We ran BEEF-vdW on a (0001) slab of TaMo6 in R-3m (t_film = 12.7 Å) and found that its electronic density of states near the Fermi level (within about 0.2 eV) is 0.956 states/eV per atom.